Simulation summary

We ran r²SCAN+rVV10 on the Ti_{Mo} defect in 2H-molybdenum ditelluride (remark: this charge state isn't settled) and found that its Ti–Te nearest-neighbour bond length for charge 0 is 2.72 angstrom and its Ti displacement from the ideal lattice site, charge state 0 is 0.02 angstrom.